First-principles data

Q: What does rMS-RPBEl give for the (111) surface plane of Cu3Sn (Pm-3m) (t_film = 8.8 Å)?
A: The workfunction is 4.47 eV.

Task: estimate the DFT (LDA) result for the (100) surface plane of HfInPtRh (I-4m2) (t_film = 6.3 Å).
Answer: workfunction 4.19 eV

Task: estimate the DFT-r2SCAN result for a (111) thin film of Pd3V (thickness t ≈ 11 Å) (remark: doubtful).
Answer: workfunction 4.63 eV

Task: estimate the HISS result for the (010) surface plane of CoGa4IrSc2 (Amm2) (t_film = 6.1 Å).
Answer: workfunction 4.35 eV

Q: What does BEEF-vdW give for the (100) surface plane of Co5Cu2 (Immm) (t_film = 6.2 Å)?
A: The workfunction is 4.65 eV.

Q: What does DFT-PBEsol give for the (100) surface plane of GaHf2Ni2 (P4/mbm) (t_film = 10.3 Å)?
A: The workfunction is 3.77 eV.

Q: What does DFT (LDA) give for the (001) surface plane of Rh2Ta (Cmcm) (t_film = 7.8 Å)?
A: The workfunction is 4.66 eV.

Q: What does DFT-r2SCAN give for a (110) thin film of CaNbRh2 (thickness ≈ 9 Å, indices referred to the ordered cell, Li substituted for the outermost Ca)?
A: The workfunction is 4.03 eV.